Simulation summary

ordered Sn0.5Ge0.25Si0.25 (space group Ama2), (100)-oriented surface, 8.5 Å film, hydrogen-capped / SG4 (remark: doubtful: it includes the strain energy of another functional's geometry) / surface energy γ relative to the bulk crystal and gas-phase H2: 0.255 J/m^2
ordered Sn0.5Ge0.5 (space group P63mc), (10-10)-oriented surface, 11.2 Å film, hydrogen-capped / LDA (remark: doubtful: it includes the strain energy of another functional's geometry) / surface energy γ relative to the bulk crystal and gas-phase H2: 0.339 J/m^2